crystal  space group  system  theory  remark  result
stibiocolumbite (NbSbO₄)  -  N_O, Wyckoff position 4a at (0.15, 0.83, 0.84), chemical potentials most favourable to the defect  r2SCAN with HSE06 band edges  further charges may be stable  defect formation energy at mid-gap 2.15 eV
TiFeRhAl  F-43m  (111) surface, ending in Ti over Rh, from the bulk band edges  HSE06  -  electron affinity 2.01 eV